At the r2SCAN meta-GGA level, Sr3Tl2Sn (Cmmm, No. 65) shows a magnetic moment of 0.00 μB per atom.